Formula; Symmetry; Theory; Refractive index at 589 nm (across c); Refractive index at 589 nm (along c)
trigonal At2 Se1 Sr2; P-3m1; r²SCAN+rVV10 shifted to the HSE06 gap; 2.20; 2.21